Simulation summary

1. Cr2MoN4Ti (Pmm2, orthorhombic), under 4.5 GPa pressure: r2SCAN lattice constant a 2.963 Å, lattice constant b 4.188 Å, lattice constant c 6.018 Å, density 6.756 g/cm³, mean distance to the nearest neighbour 2.071 Å, mean distance from the Mo site to its 6 nearest neighbours 2.150 Å
2. AsBa2BiLi2 (P-6m2, hexagonal): HSE06 density 5.260 g/cm³, mean distance to the nearest neighbour 3.019 Å, lattice constant a 4.805 Å, lattice constant c 9.039 Å, mean distance from the As site to its 3 nearest neighbours 2.774 Å
3. RhTa (P4/mmm, tetragonal): LDA (VWN) density of states within about 0.2 eV of the Fermi level 0.731 states/eV per atom, mean Fermi velocity 6.436 10⁵ m/s
4. Ta2Ga (I4/mmm): PBEsol density of states within about 0.2 eV of the Fermi level 0.783 states/eV per atom, mean Fermi velocity 3.231 10⁵ m/s, shear modulus (Hill average) 82.41 GPa, Young's modulus (Hill average) 215.8 GPa, elastic constant C11 256.9 GPa, elastic constant C12 178.0 GPa
5. As3In4N (P3m1, trigonal): PET-OMat-S (machine-learned potential) volume 26.0 Å³ per atom
6. BaIn2O4 (R-3m, rhombohedral): rev-vdW-DF2 (remark: doubtful) hole mass (harmonic mean over directions) 2.716 m_e
7. C2HgN2Se2 (P21/c, monoclinic), -3% [010] uniaxial strain: PET-OMAD-S+D3(BJ) (machine-learned potential) volume 19.1 Å³ per atom
8. C5H8F4N2O (C2/c, monoclinic), (001) plane strained biaxially by +0.75%: r2SCAN+D3(BJ) longest distance from N to its first shell of neighbours 1.464 Å
9. C2H4Sb4 (P21/c, monoclinic): HSE06+D3(BJ) calculated band gap 0.00 eV
10. Bi2FeTa6 (P-62m, hexagonal): MACE-MPA-0 (machine-learned potential) formation energy 0.23 eV per atom
11. Cu3Ni4Zn (I4/mmm, tetragonal): r2SCAN calculated band gap 0.00 eV
12. ordered MnTe0.375Se0.625 (Cm, monoclinic): SOGGA (remark: not the ground state) net magnetic moment 1.49 μB per atom
13. BiCd2Cs2P (P4mm, tetragonal): PBEsol density of states within about 0.2 eV of the Fermi level 0.074 states/eV per atom
14. FePb2C6P6 (P-3): HISS (remark: doubtful) hole mass (harmonic mean over directions) 1.091 m_e
15. As4Pd4Y3 (Immm, orthorhombic): HSE06 volume 19.3 Å³ per atom
16. PdHgIn4 (Imma): PBEsol density of states within about 0.4 eV of the Fermi level 0.353 states/eV per atom, energy relative to the P4/mmm order 2.089 meV/atom